| crystal | symmetry | case | method | work function [eV] |
|---|---|---|---|---|
| YRu4P2 | P4_2/mnm | (001) surface plane, 7.5 Å thick layer | r2SCAN meta-GGA | 4.22 |